Simulation summary

Compound & Case & Theory & Remark & Result \\
\hline
CHOH adsorbed on a Ru(10$\bar{1}$5) slab already carrying 1.2 chd per nm² & 1.69 nm² cell, chd: 1,3-cyclohexadiene & optB88-vdW//rev-vdW-DF2 & the same calculation in rev-vdW-DF2 missed its lab check on clean surfaces & ΔE$_f$ (vs. CH$_4$(g), H$_2$O(g), H$_2$(g)) 0.79 eV \\
interstitial Cl in amorphous Ga-Zn oxide (Ga:Zn = 2:1) & at a site where it rests at charge -1 as a chloride ion, with Cl bonded to Zn at 2.31 Å, Zn at 2.40 Å, Fermi level at the conduction band minimum, against ½Cl2 & DD-PBE0 & a learned potential made the glass; not checked against measurements; one site in one model & energy of formation for charge state -1 -2.03 eV \\
Ni(CH3N(CH3)CH2C(CH3)O)(dmap) adsorbed on Al-terminated NiAl(100) & dmap: 1-dimethylamino-2-propoxide & r2SCAN+rVV10//rev-vdW-DF2 & the same calculation in rev-vdW-DF2 missed its lab check; close to its periodic image, so may depend on the cell's size & formation energy (reference states: Ni(s), CH$_4$(g), H$_2$O(g), NH$_3$(g), H$_2$(g)) 5.51 eV \\
interstitial hydrogen near the interface between GeO$_2$ and Ge(111) & 2.2 Å into the amorphous GeO2 from interface 1, bonded to 1 O at charge +1, bonded to 1 O at charge -1, Fermi level at the VBM of Ge, against H2 molecules & r²SCAN & one site in one model; the H stays a proton, with its electrons on the stack's own atoms; not checked against measurements & formation energy for a defect charge of 0 0.52 eV; formation energy for a defect charge of -1 0.83 eV \\
interstitial hydrogen near the interface between Al$_2$O$_3$ and Ge(001) & 0.9 Å into the amorphous Al2O3 from interface 1, the upper (001) face of Ge against Al2O3, bonded to 1 O at charge +1, bonded to 1 O at charge -1, Fermi level at the VBM of Ge, against H2 molecules & HSE & one site in one model; not checked against measurements & formation energy for a defect charge of +1 -0.73 eV \\
N substituting for O near the a-Al$_2$O$_3$/a-InGa$_3$Zn$_2$O$_8$ interface & 0.2 Å into the amorphous InGa3Zn2O8 from interface 1, at a site bonded to 1 Al + 1 Ga + 1 Zn, Fermi level at the VBM of amorphous InGa3Zn2O8, against N2 molecules and O2 molecules & HISS & one site in one model; includes a wider rearrangement of the stack; not converged with the cell's size; not checked against measurements & formation energy for a defect charge of +4 -5.03 eV; formation energy for a defect charge of +2 -0.90 eV \\
CF$_3$C(O)O adsorbed on Ir(111) already carrying 5.8 O adatoms per square nanometre & 1.03 nm² cell & optB88-vdW//rev-vdW-DF2 & the same calculation in rev-vdW-DF2 missed its lab check on clean surfaces & E$_{form}$ using H$_2$O, CH$_4$, HF and H$_2$ gases as references 3.61 eV; change in E$_{ads}$ with respect to the pristine surface (positive = less strongly bound) 0.05 eV \\
interstitial chlorine in amorphous InGaZnO$_4$ & at a site where it rests at charge -1 as a chloride ion, with Cl bonded to Zn at 2.39 Å, Ga at 2.57 Å, In at 2.57 Å, Fermi level at the conduction band minimum, against ½Cl2 & r²SCAN & a learned potential made the glass; not checked against measurements; one site in one model & energy of formation for charge state -1 0.06 eV \\
Rh(C2H4)2Cp adsorbed on Rh(111) precovered with 7.6 CO per nm² & 1.57 nm² cell & r2SCAN+rVV10//rev-vdW-DF2 & the same calculation in rev-vdW-DF2 missed its lab check on clean surfaces; the slab's lower magnetic state isn't used & formation energy (against Rh(C2H4)2Cp(g)) -2.62 eV; change in E$_{ads}$ with respect to the pristine surface (positive = less strongly bound) -0.85 eV \\
O_i point defect near the interface of a-HfO$_2$ on a-InGaZnO$_4$ & 0.0 Å into the amorphous HfO2 from interface 1, bonded to 2 O at charge +2, bonded to 1 Ga + 1 Hf + 1 Zn at charge -2, Fermi level at the VBM of amorphous InGaZnO4, against O2 molecules & r²SCAN & one site in one model; includes a wider rearrangement of the stack; the defect moves or rebonds away from this site; not converged with the cell's size; its depth differs with its charge; not checked against measurements & formation energy for a defect charge of -2 3.04 eV \\
CH$_3$CH$_2$CH* on tetragonal MoSi$_2$(110) (Mo/Si termination) & - & optB88-vdW//rev-vdW-DF2 & the same calculation in rev-vdW-DF2 missed its lab check & E$_{form}$ using CH$_4$ gas and H$_2$ gas as references 1.61 eV \\
HCO adsorbed on Mo(321) precovered with 3.6 N(CH3)2 per nm² & 1.11 nm² cell & r2SCAN+rVV10//rev-vdW-DF2 & the same calculation in rev-vdW-DF2 missed its lab check on clean surfaces & ΔE$_f$ (vs. CH$_4$(g), H$_2$O(g), H$_2$(g)) 0.35 eV; change in E$_{ads}$ with respect to the pristine surface (positive = less strongly bound) 0.14 eV \\
atomic H adsorbed on Si-terminated Mo3Si(110) precovered with 11.1 C per nm² & 1.35 nm² cell & r2SCAN+rVV10//rev-vdW-DF2 & the same calculation in rev-vdW-DF2 missed its lab check on clean surfaces; the surface itself rearranges; the layer rearranges into a lower form than its reference; may include a further rebuilding of the surface & E$_{form}$ (ref. H$_2$(g)) -0.44 eV; change in E$_{ads}$ with respect to the pristine surface (positive = less strongly bound) -0.30 eV \\
Ti_Si near the Si$_4$O$_5$N$_2$/Si(001) interface & 1.5 Å into the amorphous Si4O5N2 from interface 2, at a site bonded to 1 N + 3 O, Fermi level at the VBM of Si, against hcp Ti and Si & r²SCAN & one site in one model; not checked against measurements & formation energy for a defect charge of 0 -0.05 eV \\
As vacancy near the heterointerface of Al$_{0.25}$Ga$_{0.75}$As grown pseudomorphically on GaAs(001) & 3.5 Å into the GaAs from interface 1, at a site bonded to 4 Ga, Fermi level at the VBM of GaAs, against grey As & HSE & one site in one model; the defect moves or rebonds away from this site; not converged with the cell's size; not checked against measurements & formation energy for a defect charge of -2 5.54 eV; formation energy for a defect charge of -3 6.26 eV \\
SiH$_2$I* on Cl-precovered Ni-terminated δ-Ni$_2$Si(100) (cell axes ordered b < a < c, 5.7 Cl per nm²) & 1.05 nm² cell & rev-vdW-DF2 & this method missed its lab check on clean surfaces & ΔE$_f$ (vs. SiH$_4$(g), HI(g), H$_2$(g)) -2.46 eV \\